Computed values

cubic GaAs, Bi incorporated on the Ga sublattice / r2SCAN with HSE06 band edges (remark: a charge may not be stable) / highest stable charge 2 e
MoHO$_2$F* → MoO$_2$F* + H* on Mo(110) / non-spin-polarized r2SCAN+rVV10//rev-vdW-DF2 in VASP (remark: the same calculation in rev-vdW-DF2 missed its lab check; these minima needn't be the lowest) / forward barrier from the local minimum just before the transition state 0.190 eV / reverse barrier from the local minimum just after the transition state 0.334 eV
YF$_3$ surface with (010) orientation, reaction Y(acac)* + F* + Hacac(g) → Y(acac)2* + HF(g) at a top Y atom (originally bonded to 8 F), periodic surface cell, 1.66 nm² in area / HSE06-D3(BJ)//r2SCAN+rVV10 (remark: not checked against measurements; a state may be metastable) / reaction energy of the ligand's uptake 0.03 eV
gaseous [SiCl2]2 / PBE0-D3(BJ) / shortest Si-Cl distance (centre to ligand) 2.042 Å / longest Si-Cl distance (centre to ligand) 2.071 Å / intrinsic atomic orbital charge on the central Si 0.34 e / Bader charge on the central Si 1.06 e / distance between the two central atoms 2.413 Å
the aqueous equilibrium [TaO(OH)3(H2O)2] + C7H5NO4 ⇌ [Ta(C7H3NO4)(OH)3(H2O)] + 2 H2O, ligand, in any protonation state: dipicolinate / LC-ωPBE-D3(BJ)/SMD//B3LYP-D4 with no outer waters (remark: not checked against measurements, and ωB97M-V/SMD's mean absolute error on binding constants is 8.1 log units) / log10 of the equilibrium constant at 25 °C 16.7
wurtzite Ga0.75Sc0.25N with In on 4.17% of the cation sites, stress-free, one quasi-random Ga34Sc12In2N48 cell, single domain / HSE06 hybrid DFT (remark: not checked against measurements) / piezoelectric constant e33 1.45 C/m² / piezoelectric constant e31 -0.50 C/m² / piezoelectric constant e15 -0.27 C/m² / piezoelectric constant e31,f of a clamped film -1.13 C/m²
bare Ru(0001), reaction Hacac → C5H7O2* + H* (by C-H scission; Hacac = acetylacetone (enol)), 1.01 nm² cell, gas at 10 Pa / transition-state theory on r2SCAN+rVV10 (remark: this method missed its lab check on sticking probabilities) / log10 of the net rate per site in s⁻¹, ignoring competing reactions (150 °C) 4.4 / log10 of the net rate per site in s⁻¹, ignoring competing reactions (250 °C) 4.4 / log10 of the net rate per site in s⁻¹, ignoring competing reactions (350 °C) 4.3 / log10 of the net rate per site in s⁻¹, ignoring competing reactions (450 °C) 4.3
bare tungsten(110), reaction Si(nPr)(OMe)3 → Si(nPr)(OMe)2* + OMe* (Si(nPr)(OMe)3 = trimethoxy(propyl)silane), 1.13 nm² of surface per supercell / rev-vdW-DF2//r2SCAN+rVV10 (remark: r2SCAN+rVV10 missed its lab check on barriers) / transition-state energy (relative to the separated reactants) -1.91 eV
thermal ALD of TiSi2 on Si-terminated C54-TiSi2(111) from Ti(CH3)2Cp2, then SiH2Cl2, doses: 10 Pa for 2 s then 100 Pa for 10 s, with 5 s purges / a mean-field microkinetic model on RPBE//rev-vdW-DF2 (worse than guessing on published processes) (remark: this model missed its lab check; the model has no sink for the precursor's carbon, so any that stays limits growth; saturation is unsure, as dense layers rebuild the surface; no growth of TiSi2; that may be false, as this functional puts deposition too far uphill) / net Si growth per cycle (100 °C) 0.00 atoms/nm² / net Ti growth per cycle (100 °C) 0.00 atoms/nm² / net Si growth per cycle (300 °C) 0.00 atoms/nm² / net Ti growth per cycle (300 °C) 0.00 atoms/nm² / net Si growth per cycle (400 °C) 0.00 atoms/nm² / net Ti growth per cycle (400 °C) 0.00 atoms/nm²
wurtzite GaN alloyed with Zn and Nb at 4.17% and 2.08% of the cation sites, respectively, stress-free, Ga$_{45}$Zn$_2$NbN$_{48}$ SQS supercell, one configuration / HSE06 hybrid DFT (remark: not checked against measurements) / longitudinal sound speed along c at open circuit 7.98 km/s
the aqueous reaction SiH(OH)(CH3)(SiH3) + H2O2 → Si(OH)2(CH3)(SiH3) + H2O, undissociated molecules at 1 mol/L in pure water, no explicit solvent / LC-ωPBE-D3(BJ)/SMD//B3LYP-D4 (remark: checked against only a few measurements) / Gibbs energy of reaction at 25 °C -441.8 kJ/mol
InGaZnO$_4$ (amorphous, low density, 5.53 g/cm³), In atom (bonded to 6 O at 2.12 to 2.29 Å), quenched sample no. 1, free of defects / r2SCAN with semicore states (remark: such values missed their lab check, which had only other elements; a learned potential made the glass) / quadrupole coupling C_Q of ¹¹⁵In 213 MHz
SiH adsorbed on Ni(111) / rev-vdW-DF2 / net Bader charge on the adsorbate 0.57 e / work function change on adsorption (one adsorbate per 0.85 nm²) -0.27 eV / highest harmonic wavenumber of the adsorbate 2093 cm-1
monoclinic Ga$_2$O$_3$, N incorporated on the O sublattice, minimum-energy configuration at every charge state / DD-r2SCAN (remark: not checked against measurements) / lowest principal value of the elastic dipole (positive if it expands the crystal) (charge -1, Fermi level at the valence band top) 3.2 eV / middle principal value of the elastic dipole (positive if it expands the crystal) (charge -1, Fermi level at the valence band top) 4.6 eV / highest principal value of the elastic dipole (positive if it expands the crystal) (charge -1, Fermi level at the valence band top) 5.5 eV
SiCl$_3$I_ad → SiCl$_2$I_ad + Cl_ad on RhSi(011) (MnP-type, Si-terminated, axes b < a < c) / rev-vdW-DF2 (remark: not checked against measurements) / reaction energy (each species adsorbed separately) -1.47 eV
hydroxylated monoclinic HfO2(-111), with 2.3 terminal OH and 2.3 bridging OH per nm², C atom (in C3H5O2; bonded to 2 O and C) of reacted EtCOOH (split into C3H5O2 (on Hf) and H (on O)), coverage 0.76 per nm² / r2SCAN ΔSCF on r2SCAN+rVV10 geometries (remark: its lab check passed, but had no case like this; other products may be lower; less sure, as electrons probably drifted into a level that the hole pulls down) / core-level C 1s binding energy (from the vacuum level of the adsorbate-free surface, calibrated to one measured line) 293.77 eV
a-InGaZnO (In:Ga:Zn = 4:1:1), O atom (bonded to 2 In and 1 Zn; 2.69 Å from the defect) at interstitial H (charge -1; as H on metal; nearest metals In at 1.8 Å, In at 2.1 Å, Zn at 2.2 Å, Zn at 2.8 Å and Ga at 3.0 Å) / HSE06 on r2SCAN geometries (remark: such values missed their lab check; a learned potential made the glass; the structure isn't a minimum in HSE06; usually not the lowest form at this charge) / quadrupole coupling C_Q of ¹⁷O 4.95 MHz
step Al(N(CH$_3$)$_2$)(CH$_3$)$_2$* → Al(CH$_3$)$_2$* + N(CH$_3$)$_2$* on the Al/Sc-terminated Al$_3$Sc(111) surface / harmonic transition-state theory on optB88-vdW//rev-vdW-DF2 (remark: the same calculation in rev-vdW-DF2 missed its lab check on barriers) / log10 of the forward rate constant in s⁻¹ (200 °C) 6.5 / log10 of the forward rate constant in s⁻¹ (300 °C) 7.7 / log10 of the forward rate constant in s⁻¹ (400 °C) 8.5 / log10 of the backward rate constant in s⁻¹ (300 °C, per site at unit coverages) 8.5 / log10 of the reaction probability per collision from the gas (300 °C) 0.0
Si dangling bond with mixed back-bonding (two C, one N) near nitrided-SiO$_2$-covered 4H-SiC(11$\bar{2}$0), 0.6 Å into the 4H-SiC from interface 1, total charge +1, reaction: Si-H + H on an anion → bare Si + H2 / HISS + transition-state theory with a kT/h prefactor (remark: one path at one site in one model; the same calculation in HSE06 missed its lab check) / log10 of the zero-point-corrected forward rate per second (at 125 °C) -14.3 / log10 of the zero-point-corrected forward rate per second (at 400 °C) -2.9 / log10 of the zero-point-corrected reverse rate per second (at 125 °C) 6.6 / log10 of the zero-point-corrected reverse rate per second (at 400 °C) 9.4
Au substituting for S in free-standing monolayer 1T-HfS$_2$ / r2SCAN+rVV10 (remark: depends on the cell's size; not checked against measurements) / formation energy when neutral (from fcc Au and α-S) 3.07 eV
Br + Ba system (two neutral atoms in free space), spin-polarized (unrestricted), lowest state found / scalar-relativistic r2SCAN / net number of unpaired spins (1.6 Å apart) 1 / net number of unpaired spins (1.8 Å apart) 1 / net number of unpaired spins (2 Å apart) 1 / net number of unpaired spins (2.2 Å apart) 1 / net number of unpaired spins (2.4 Å apart) 1
a-InGaZnO (In:Ga:Zn = 3:1:2), Zn atom (bonded to 4 O; 2.46 Å from the defect) at interstitial H (charge +1; as a hydroxyl; nearest metals Zn at 2.3 Å, Zn at 2.5 Å, Zn at 2.5 Å, In at 2.6 Å and In at 2.7 Å) / r2SCAN meta-GGA (remark: such values missed their lab check; a learned potential made the glass) / quadrupole coupling C_Q of ⁶⁷Zn 16.9 MHz / field-gradient asymmetry η 0.33
surface decomposition of OSiO* to SiO* + O* on the Si termination of tetragonal-phase WSi$_2$(112) / rev-vdW-DF2 (remark: this method missed its lab check; the surface itself rearranges) / activation barrier from the adsorbed reactant 0.81 eV
gaseous NbCl⁻, sextet, anion of: niobium monochloride / ωB97X-D3(BJ) (remark: a ground state's spin is unsure) / Nb-Cl distance 2.454 Å